Computed values

When a two-dimensional structure of SnGeNBr is calculated with SevenNet-0 (machine-learned potential) (remark: doubtful: it relaxed to a cell whose proportions differ from the given one's by over 8%), the enthalpy of mixing from the two-dimensional end members Sn2NBr and Ge2NBr of the same structure type is 31.99 meV/atom.